[r²SCAN+D3(BJ)] KHBr2 (space group R-3m): conduction-band effective mass = 0.43 mₑ
[LDA] MgPb2SSe2 (space group P-3m1) (remark: doubtful): conduction-band effective mass = 0.24 mₑ
[optPBE-vdW] In2N7Sc2Y3 (space group R3m): conduction-band effective mass = 0.47 mₑ
[LAK] NaSScSe (space group R3m): conduction-band effective mass = 0.99 mₑ
[HSE12] WSe3 (tungsten triselenide) (space group Pbcm): conduction-band effective mass = 0.32 mₑ
[MGGAC] AlAsS3Se (space group P1): conduction-band effective mass = 0.70 mₑ
[r²SCAN] BiOSe (space group I4/mmm): conduction-band effective mass = 0.28 mₑ
[LDA] In3GaSeS3 (space group Pm): conduction-band effective mass = 0.45 mₑ